free-standing (011) slab of nonpolar orthorhombic (Pbcn) ZrO₂ with 8 cation layers, reference cell for hkl: 5.0 × 5.6 × 5.2 Å, adsorbate loading per face: 2 H₂O per 38 Å²; r2SCAN+rVV10 (remark: not checked against measurements; the Pbcn crystal isn't quite a minimum; it may have no barrier to the lower form; sensitive to the arrangement of H; only metastable; the k-mesh can miss a band edge); depth of the bulk conduction band minimum below the mean vacuum level of the two faces: 2.13 eV